Simulation summary

## InGa2Al2Sb5 (Cm), +2.4% biaxial strain in the (010) plane
PBE results
E_strain: 10.13 meV/atom
average in-plane stress (tensile positive): 2.128 GPa

## ordered Mg0.25Zn0.5Hg0.25Se (Pmm2), under biaxial strain of -1% in the (001) plane
PBE results
E_strain: 1.014 meV/atom
average in-plane stress (tensile positive): -0.575 GPa

## Ga2AlP3 (Cmc21), +2.4% biaxial strain in the (100) plane
GFN1-xTB (tight binding) results
E_strain: 10.99 meV/atom
average in-plane stress (tensile positive): 3.239 GPa

## HfPbS3 (Pnma), -1% [010] uniaxial strain
PBEsol results
E_strain: 0.773 meV/atom
longitudinal stress in uniaxial tension (+) or compression (−): -1.049 GPa

## GeHfO8Si2 (Pmmm), ε = +3.6% along [100], all other strain components zero
PET-OMAD-S (machine-learned potential) results
E_strain: 18.52 meV/atom
longitudinal stress in uniaxial tension (+) or compression (−): 16.73 GPa

## AgAu5 (P2/m), +2.4% (001) biaxial strain, out-of-plane dimension fixed
PET-OMAD-S (machine-learned potential) results
E_strain: 18.29 meV/atom
average in-plane stress (tensile positive): 6.779 GPa

## Ge4S3Se5 (C2), -1% biaxial strain in the (001) plane
LDA results
E_strain: 1.192 meV/atom
average in-plane stress (tensile positive): -0.749 GPa

## ZrS2, sheet, +0.75% biaxial strain in its plane
GFN1-xTB (tight binding) results
E_strain: 0.934 meV/atom
average in-plane stress σ2D (+ tensile, − compressive): 0.477 N/m

## ScInGa2O6 (R3), +2% biaxial strain in the (0001) plane
MACE-MPA-0+D3(BJ) (machine-learned potential) results
E_strain: 9.745 meV/atom
average in-plane stress (tensile positive): 6.963 GPa

## Al4As3Ga2Sb3 (Cm), strained +2.25% in shear between [100] and [010]
LDA results
E_strain: 1.838 meV/atom
shear stress σs: 1.042 GPa

## zirconium molybdate (P-3m1), under biaxial strain of +1.5% in the (0001) plane
PET-OMat-S+D3(BJ) (machine-learned potential) results
E_strain: 1.670 meV/atom
average in-plane stress (tensile positive): 1.337 GPa

## Hg3InNa8Pb4 (P-6m2), under biaxial strain of -1.5% in the (0001) plane
PBEsol+D3(BJ) results
remark: doubtful: it includes the strain energy of another functional's geometry
E_strain: -12.15 meV/atom

## ZnSiO3 (Imm2), -2.4% biaxial strain in the (100) plane
rigid-ion Morse (force field) results
E_strain: 12.89 meV/atom
average in-plane stress (tensile positive): -9.904 GPa

## MoNb2W2 (I4/mmm), under biaxial strain of +4.5% in the (001) plane
PET-OMat-S (machine-learned potential) results
E_strain: 80.08 meV/atom
average in-plane stress (tensile positive): 16.27 GPa

## I10NiY6 (P-1), -0.75% [001] uniaxial strain
PBEsol results
E_strain: 0.273 meV/atom
longitudinal stress in uniaxial tension (+) or compression (−): -0.333 GPa

## ordered TiTa0.5Nb0.5Al6 (Pmmm), +2% [100] uniaxial strain
SevenNet-l3i5 (machine-learned potential) results
E_strain: 0.842 meV/atom
longitudinal stress in uniaxial tension (+) or compression (−): 0.859 GPa

## ordered PbHf0.5Ti0.5O3 (Pmm2), +2.4% (001) biaxial strain, out-of-plane dimension fixed
PET-MAD-S 1.6+D3(BJ) (machine-learned potential) results
E_strain: 15.88 meV/atom
average in-plane stress (tensile positive): 7.439 GPa

## ordered Ge0.5Sn2.5N4 (F-43m), -3% [001] uniaxial strain
r2SCAN results
E_strain: 8.078 meV/atom
longitudinal stress in uniaxial tension (+) or compression (−): -6.510 GPa

## ordered Sn0.5Ge0.5Se (Pm), strained +3.6% in shear between [001] and [010]
PET-OMAD-S (machine-learned potential) results
E_strain: 1.173 meV/atom
shear stress σs: 0.408 GPa

## Fe2Ge3Si (Fmm2), +4.5% shear strain between [001] and [010]
PET-OMat-S (machine-learned potential) results
E_strain: 9.101 meV/atom
shear stress σs: 4.638 GPa

## C14 Laves phase Fe2Ti, under biaxial strain of -2.4% in the (0001) plane
EAM (force field) results
E_strain: 16.68 meV/atom
average in-plane stress (tensile positive): -8.702 GPa

## Cd2HgSTe2 (Imm2), +1.6% uniaxial strain along [001]
WC results
E_strain: 0.557 meV/atom
longitudinal stress in uniaxial tension (+) or compression (−): 0.374 GPa

## ordered PbS0.5Se0.5 (R-3m), +1.5% (0001) biaxial strain, out-of-plane dimension fixed
PBEsol results
E_strain: 4.482 meV/atom
average in-plane stress (tensile positive): 1.774 GPa

## wurtzite gallium(III) nitride, under biaxial strain of +1% in the (0001) plane
PBEsol results
E_strain: 2.883 meV/atom
average in-plane stress (tensile positive): 4.139 GPa